TiIn3 (I4/mmm) by DFT-PBEsol → electrical resistivity at 300 K 16.3 μΩ-cm
ScHf2B6 (P6/mmm) by hybrid DFT (HSE06) (remark: doubtful: it includes the strain energy of another functional's geometry) → formation energy from the elements -1.05 eV per atom
rocksalt tantalum(IV) carbide by DFT (r2SCAN) → a-axis length 4.469 Å, mass per unit volume 14.36 g cm⁻³, ⟨dNN⟩ 2.234 Å, average bond length from C to its 6 closest atoms 2.234 Å; vs expt.: a = 4.455 Å (face-centred cubic), density = 14.5 g/cm³ (fcc)
Zn2GeSiN4 (I-42m), -3% uniaxial strain along [001] by AM05 → strain energy Es 5.913 meV per atom, uniaxial stress (tension positive) -5.567 GPa
In6NP4As (R3), +2% biaxial strain in the (0001) plane, other dimensions held by DFT (r2SCAN) → ⟨dNN⟩ 2.430 Å, distance from phosphorus to the closest atom in its first coordination shell 2.541 Å, maximum first-shell bond length around phosphorus 2.614 Å
TiMoS2Te2 (P3m1) by rVV10 → DOS within ~0.2 eV of EF 0.410 states/eV per atom
Ta2CSe2 (C2/m) by r2SCAN+D3(BJ) → a-axis length 5.753 Å, b lattice parameter 3.318 Å, length of lattice vector c 9.252 Å, mass per unit volume 10.22 g cm⁻³, ⟨dNN⟩ 2.381 Å, average bond length from Ta to its 3 closest atoms 2.235 Å
Zr2Pt2GeSn (R3m), on the lattice of Ti2Pt2GeSn by hybrid DFT (HSE06) → calculated E_gap 1.55 eV
BaMg2N2 (P-3m1) by HSEsol → calculated E_gap 1.87 eV
PtNiGe2Si2 (R-3m) by DFT-PBEsol → bulk modulus 143 GPa
LuSc2InN4 (P4/mmm) by hybrid DFT (HSE06) (remark: doubtful: it includes the strain energy of another functional's geometry) → formation energy from the elements -1.43 eV per atom
KMgRhH6 (F-43m) by MACE-MPA-0 (machine-learned potential) → formation energy from the elements -0.26 eV per atom